r2SCAN+rVV10 gives the reaction GeH3SiH3(g) → GeH3* + SiH3* (dissociative adsorption) at the two atoms of one dimer (bare Si and bare Si) on otherwise saturated Cl/Si(001)-(2×1) surface (2.36 nm² supercell) a change in the cell's outward dipole (at the transition state, from the surface before the step) of 0.36 e Å, a Hirshfeld charge of the reacting Ge atom (at the transition state) of 0.15 e and a change in the cell's outward dipole (with the products adsorbed, from the surface before the step) of 0.17 e Å.
r2SCAN+rVV10 predicts that a shorted capacitor of polar (Pca21) Hf0.5Zr0.5O2 (111) between Rh(111) electrodes (6 cation planes thick, ordered alloy, fcc Rh strained to fit the film, abrupt single-domain model, polarization counted from cubic fluorite, with 1/2 O removed and 1/2 N added for each outermost cation at its top interface, at the top electrode) (remark: this method missed its lab check; includes any change in the interface's bonding) has a change in the electron barrier on polarization switching (pointing away from the electrode minus toward it) of 0.15 eV and an effective screening length of 0.021 Å.